Simulation summary

amorphous SiO₂ surface with an OH density of 4.1 nm⁻², MoO2Cl2 adsorbed on a full inhibitor layer of HCOOH (bound by HCOOH + OH* → CHO2* + H2O; 4.1 per nm²), less one molecule per cell,, 1.45 nm² cell by HSE06-D3(BJ)//r2SCAN+rVV10 (remark: not checked against measurements; one patch of a glass that a learned potential made; the slab has a lower form) → molecular adsorption energy, E(surface + molecule) − E(surface) − E(molecule) -1.12 eV